| Crystal | Space group | Case | Method | Remark | CBM effective mass [m0] |
|---|---|---|---|---|---|
| trigonal SnGeSiO6 | P312, trigonal | - | r2SCAN-L | - | 0.28 |
| monoclinic K2HgCl4 | C2/m, monoclinic | - | SCAN+rVV10 | - | 0.50 |
| TaGaOCl4 | C2 | - | r2SCAN+rVV10 | - | 1.13 |
| Bi2Sb4S4Te5 | Cm | - | r2SCAN+rVV10 | doubtful: the gap is so narrow that the bands may be inverted | 0.14 |
| trigonal AlGeTe3 | P-31m, trigonal | two-dimensional (2D) nanosheet, 2 layers | HISS | - | 0.48 |
| orthorhombic ordered K0.5Na0.5C | Pnma, orthorhombic | - | GGA-PBEsol | - | 1.37 |
| orthorhombic Ca2Zn2S3O | Pmm2, orthorhombic | - | WC | - | 0.27 |
| tetragonal CsRbCa2As2 | P4mm, tetragonal | - | r2SCAN meta-GGA | - | 0.25 |
| CsKHgTe | P4222 | - | GGA-PBEsol | - | 0.49 |
| BaTa2Se2S4 | Cm | - | GGA-PBEsol | doubtful | 1.09 |
| rhombohedral Hf2PtNiSi2 | R3m, rhombohedral | - | GGA-PBEsol | - | 1.29 |
| monoclinic MgBiS2Br | C2/m, monoclinic | - | GGA-PBEsol | - | 0.40 |
| orthorhombic CaO3 | Aea2, orthorhombic | - | PBEsol+D3(BJ) | - | 1.39 |
| hexagonal ordered InSe0.5S0.5 | P63mc, hexagonal | - | HSE06+D3 | - | 0.16 |
| monoclinic AlIn4P2Sb3 | Cm, monoclinic | - | r2SCAN meta-GGA | doubtful: the gap is so narrow that the bands may be inverted | 0.05 |
| Cu3AlIn2Se6 | C2 | - | r2SCAN+D3(BJ) | - | 0.17 |